1. RbIrSe₂ in R3m: r2SCAN density 7.444 g/cm³, mean distance to the nearest neighbour 2.740 Å, lattice constant a 3.888 Å, lattice constant c 22.26 Å, mean distance from the Rb site to its 16 nearest neighbours 3.764 Å
2. LiRbHgTe in F-43m: HSE06 density 5.346 g/cm³, mean distance to the nearest neighbour 3.488 Å, lattice constant a 8.055 Å, mean distance from the Li site to its 8 nearest neighbours 3.488 Å
3. Nb₅VCN₅ in P3m1: r2SCAN density 7.799 g/cm³, mean distance to the nearest neighbour 2.192 Å, lattice constant a 2.941 Å, lattice constant c 16.99 Å, mean distance from the V site to its 6 nearest neighbours 2.133 Å
4. Ti4InC2Se in P-6m2: r2SCAN density 5.963 g/cm³, mean distance to the nearest neighbour 2.312 Å, lattice constant a 3.196 Å, lattice constant c 12.89 Å, mean distance from the In site to its 12 nearest neighbours 3.114 Å
5. RuPtNi₂Ge₂ in P4mm: r2SCAN density 11.65 g/cm³, mean distance to the nearest neighbour 2.395 Å, lattice constant a 3.592 Å, lattice constant c 6.177 Å, mean distance from the Ru site to its 13 nearest neighbours 2.821 Å
6. Ti₄Ir₃PtGe₄ in P4̄3m: r2SCAN density 9.958 g/cm³, mean distance to the nearest neighbour 2.562 Å, lattice constant a 5.935 Å, mean distance from Pt to its 8 nearest neighbours 2.598 Å, mean distance from Ir to its 8 nearest neighbours 2.561 Å
7. Ti₂NiAl₉ in P1̄: PBEsol density 3.597 g/cm³, mean distance to the nearest neighbour 2.553 Å, lattice constant a 5.465 Å, lattice constant b 5.468 Å, lattice constant c 6.615 Å, mean distance from Ni to its 12 nearest neighbours 2.786 Å
8. Ga₆AsP₂Sb₃ in C2/m: r2SCAN density 6.217 g/cm³, mean distance to the nearest neighbour 2.635 Å, lattice constant a 6.524 Å, lattice constant b 11.22 Å, lattice constant c 7.050 Å, β of the conventional cell 107.7 °
9. TiRuO3 in R-3: r2SCAN density 6.297 g/cm³, mean distance to the nearest neighbour 1.991 Å, lattice constant a 5.265 Å, lattice constant c 12.98 Å, mean distance from the Ru site to its 6 nearest neighbours 2.084 Å
10. Fe₂AlGa₃O₈ in R3̄m: PBEsol (remark: not the ground state) density 5.501 g/cm³, mean distance to the nearest neighbour 1.956 Å, lattice constant a 5.899 Å, lattice constant c 14.30 Å, mean distance from the Fe site to its 4 nearest neighbours 1.979 Å
11. Ga4P3As in R-3m: PBEsol density 5.446 g/cm³, mean distance to the nearest neighbour 2.535 Å, lattice constant a 3.620 Å, lattice constant c 36.00 Å, mean distance from the Ga site to its 6 nearest neighbours 2.575 Å
12. IrGa₂ in Fm3̄m: r2SCAN (remark: doubtful: two programs disagree under PBEsol) density 10.85 g/cm³
13. La₂TaNbSe₈ in C2: r2SCAN density 6.087 g/cm³, mean distance to the nearest neighbour 2.591 Å, lattice constant a 8.463 Å, lattice constant b 14.46 Å, lattice constant c 6.503 Å, β of the conventional cell 125.8 °
14. In₃Al₄P₄Bi₃ in R3m: r2SCAN density 5.148 g/cm³, mean distance to the nearest neighbour 2.551 Å, lattice constant a 3.819 Å, lattice constant c 92.19 Å, mean distance from the Bi site to its 4 nearest neighbours 3.276 Å
15. Ti₅Ge in Cmmm: r2SCAN density 5.250 g/cm³, mean distance to the nearest neighbour 2.755 Å, lattice constant a 3.942 Å, lattice constant b 13.02 Å, lattice constant c 3.846 Å, mean distance from the Ge site to its 12 nearest neighbours 2.858 Å
16. SrMgO₂ in P3₁21: r2SCAN density 3.906 g/cm³, mean distance to the nearest neighbour 2.070 Å, lattice constant a 5.693 Å, lattice constant c 6.540 Å, mean distance from the Sr site to its 4 nearest neighbours 2.505 Å
17. Ca2Zn3CdSe4Te2 in P1: r2SCAN density 4.920 g/cm³, mean distance to the nearest neighbour 2.549 Å, lattice constant a 6.954 Å, lattice constant b 7.305 Å, lattice constant c 8.216 Å, mean distance from the Ca site to its 4 nearest neighbours 2.945 Å
18. ZnMoSe₄ in P2/c: PBEsol density 6.128 g/cm³, mean distance to the nearest neighbour 2.428 Å, lattice constant a 5.564 Å, lattice constant b 7.537 Å, lattice constant c 6.167 Å, β of the conventional cell 90.44 °
19. VMoS₄ in Amm2: r²SCAN+D3(BJ) density 4.355 g/cm³, mean distance to the nearest neighbour 2.353 Å, lattice constant a 3.175 Å, lattice constant b 12.03 Å, lattice constant c 5.495 Å, mean distance from the V site to its 6 nearest neighbours 2.345 Å
20. silicon (Si) in Cmmm: PBEsol density 3.159 g/cm³, mean distance to the nearest neighbour 2.465 Å, lattice constant a 2.644 Å, lattice constant b 4.530 Å, lattice constant c 2.465 Å, mean distance from the Si site to its first shell of neighbours 2.666 Å [lab value: Si (phase not stated): density 2.33 g/cm³ (p+ diffused layer)]
21. AsGa₂Al₂N₅ in R3m: r2SCAN density 4.759 g/cm³, mean distance to the nearest neighbour 1.929 Å, lattice constant a 3.151 Å, lattice constant c 41.20 Å, mean distance from the As site to its 4 nearest neighbours 2.199 Å
22. Li₂TlP in Fm3̄m: r2SCAN density 5.838 g/cm³, mean distance to the nearest neighbour 2.845 Å, lattice constant a 6.570 Å, mean distance from the P site to its 8 nearest neighbours 2.845 Å
23. Pb₄HgS₅ in I4: HSE06 density 7.658 g/cm³, mean distance to the nearest neighbour 2.776 Å, lattice constant a 9.259 Å, lattice constant c 6.018 Å, mean distance from the Hg site to its 5 nearest neighbours 2.750 Å
24. Sr₂PdZnN in P4/mmm: PBEsol density 5.757 g/cm³, mean distance to the nearest neighbour 2.453 Å, lattice constant a 5.241 Å, lattice constant c 3.791 Å, mean distance from the Zn site to its 2 nearest neighbours 1.895 Å